DFT results

With transition-state theory on optB88-vdW//r2SCAN+rVV10 (no better than guessing on published processes), we obtain for the initial uptake of HfCl4 after the inhibitor benzaldehyde (100 Pa; a layer with a one-molecule gap in each cell wherever it stays) on pair of bare W(110) and, as its reference, amorphous SiO2 with 4.1 OH/nm² (precursor supplied at 10 Pa) (remark: r2SCAN+rVV10 missed its lab check on sticking probabilities; first steps on ideal surfaces, not a film's selectivity; one patch of a glass that a learned potential made; the slab has a lower form; this approach missed its lab check on selectivity; uptake on W(110) may be too high) an orders of magnitude by which uptake on W(110) is faster than on SiO2 at 150 °C of 0.0, an orders of magnitude by which uptake on W(110) is faster than on SiO2 at 250 °C of 0.0 and an orders of magnitude by which uptake on W(110) is faster than on SiO2 at 350 °C of 0.1.